| crystal | space group | functional | remark | result |
|---|---|---|---|---|
| AuGaSe2O8 | C2/m | HSE06 | doubtful | hole mass (harmonic mean over directions) 5.292 m_e |
| ScGeTe3 | P-31m | r²SCAN+D3(BJ) | - | hole mass (harmonic mean over directions) 0.272 m_e |
| orthorhombic K1 Na1 O1 | Cmce, No. 64 | LDA | doubtful | hole mass (harmonic mean over directions) 3.043 m_e |
| Al2SnSe | I-42d | EV93 | doubtful | hole mass (harmonic mean over directions) 0.372 m_e |
| trigonal In2 Mg2 S3 Te2 | P-3m1, No. 164 | rev-vdW-DF2 | - | hole mass (harmonic mean over directions) 0.250 m_e; shear modulus (Hill average) 16.69 GPa; Young's modulus (Hill average) 42.69 GPa; elastic constant C11 68.26 GPa; elastic constant C12 28.86 GPa |
| RbNa2H2F | I4/mmm | optB88-vdW | - | hole mass (harmonic mean over directions) 1.101 m_e |
| cubic K1 N2 P1 | Fd-3m, No. 227 | r²SCAN | doubtful | hole mass (harmonic mean over directions) 0.708 m_e |
| orthorhombic I3 In1 Na2 | Immm, No. 71 | TASK | - | hole mass (harmonic mean over directions) 0.591 m_e |
| SrCO3 | Ama2 | mBJ | doubtful | hole mass (harmonic mean over directions) 3.617 m_e |
| trigonal Ge2 Se3 Sr1 | P-3m1, No. 164 | SCAN | - | hole mass (harmonic mean over directions) 0.283 m_e |
| orthorhombic Ag1 Na2 Rb1 S2 | Pnnm, No. 58 | PBEsol | - | hole mass (harmonic mean over directions) 1.721 m_e; shear modulus (Hill average) 7.96 GPa; Young's modulus (Hill average) 20.12 GPa; highest zone-centre vibration of the computed cell 357.8 cm⁻¹; Poisson's ratio (Hill average) 0.264; longitudinal speed of sound in a polycrystal 2.848 km/s |
| monoclinic Bi1 Ga1 K2 O4 | P2/m, No. 10 | r²SCAN | - | hole mass (harmonic mean over directions) 1.033 m_e |
| trigonal Pt1 S6 Zr2 | P-3m1, No. 164 | r²SCAN+D3(BJ) | - | hole mass (harmonic mean over directions) 1.078 m_e |
| trigonal Cl4 Co4 O1 S3 | P3m1, No. 156 | LDA | - | hole mass (harmonic mean over directions) 2.457 m_e |
| tetragonal Cu1 Lu3 Sb2 Te2 | P-4m2, No. 115 | r²SCAN | - | hole mass (harmonic mean over directions) 0.947 m_e |
| Fr2MnCl6 | Fm-3m | HISS | doubtful | hole mass (harmonic mean over directions) 3.096 m_e |
| trigonal Ba1 Pb2 Te3 | P-3m1, No. 164 | PBEsol | - | hole mass (harmonic mean over directions) 0.264 m_e; shear modulus (Hill average) 21.73 GPa; Young's modulus (Hill average) 55.12 GPa; elastic constant C11 66.46 GPa; elastic constant C12 18.45 GPa |
| monoclinic Mg2 Pb4 S1 Se4 Te1 | C2/m, No. 12 | PBEsol | - | hole mass (harmonic mean over directions) 0.198 m_e |
| monoclinic Br4 I2 Rb2 Ti1 | C2/m, No. 12 | r²SCAN | doubtful | hole mass (harmonic mean over directions) 1.366 m_e |
| monoclinic Br2 Se2 Zr1 | C2/m, No. 12 | rVV10 | - | hole mass (harmonic mean over directions) 1.400 m_e; shear modulus (Hill average) 13.63 GPa; Young's modulus (Hill average) 34.74 GPa; Poisson's ratio (Hill average) 0.274 |
| triclinic Ge2 Li1 Na3 Se8 Zn2 | P1, No. 1 | r²SCAN | doubtful | hole mass (harmonic mean over directions) 0.702 m_e |
| RbNbS2 | P-6m2 | MGGAC | - | hole mass (harmonic mean over directions) 0.534 m_e |
| monoclinic Ag2 Cs3 P2 Rb1 | Pm, No. 6 | r²SCAN | - | hole mass (harmonic mean over directions) 1.376 m_e |
| monoclinic Ba1 Bi1 O6 Sb1 Sr1 | Cm, No. 8 | r²SCAN | - | hole mass (harmonic mean over directions) 0.890 m_e; highest zone-centre vibration of the computed cell 678.6 cm⁻¹ |
| tetragonal Br1 Cl1 O2 Y2 | P4mm, No. 99 | PBEsol | - | hole mass (harmonic mean over directions) 0.907 m_e; shear modulus (Hill average) 25.44 GPa; Young's modulus (Hill average) 61.73 GPa; elastic constant C11 160.0 GPa; elastic constant C12 42.87 GPa |
| orthorhombic Au2 Ba1 S4 Sn1 | I222, No. 23 | PBEsol+D3 | - | hole mass (harmonic mean over directions) 0.539 m_e |
| ZnCd2Te3 | Cmc21 | PBEsol | - | hole mass (harmonic mean over directions) 0.184 m_e; shear modulus (Hill average) 16.41 GPa; Young's modulus (Hill average) 43.78 GPa; highest zone-centre vibration of the computed cell 176.6 cm⁻¹; energy of mixing from ZnTe and CdTe in the P63mc structure 1.889 meV/atom; Poisson's ratio (Hill average) 0.334 |
| orthorhombic Al2 Ba1 S4 | Ama2, No. 40 | PBEsol | doubtful | hole mass (harmonic mean over directions) 0.800 m_e |
| tetragonal Br5 Na2 S1 Ta1 | I4mm, No. 107 | r²SCAN | doubtful | hole mass (harmonic mean over directions) 1.474 m_e |
| GaSbSSe3 | P1 | r²SCAN | doubtful | hole mass (harmonic mean over directions) 0.525 m_e |
| triclinic Br5 Ca1 I1 In2 Pb1 | P1, No. 1 | HSE06 | - | hole mass (harmonic mean over directions) 2.709 m_e; shear modulus (Hill average) 5.61 GPa; Young's modulus (Hill average) 15.07 GPa; highest zone-centre vibration of the computed cell 177.8 cm⁻¹; energy of mixing from CaIn2PbBr6 and CaIn2PbI6 in the R3 structure 1.646 meV/atom; Poisson's ratio (Hill average) 0.343 |
| monoclinic Pb1 S4 Sn2 Zn1 | Cm, No. 8 | PBEsol+U | - | hole mass (harmonic mean over directions) 0.646 m_e |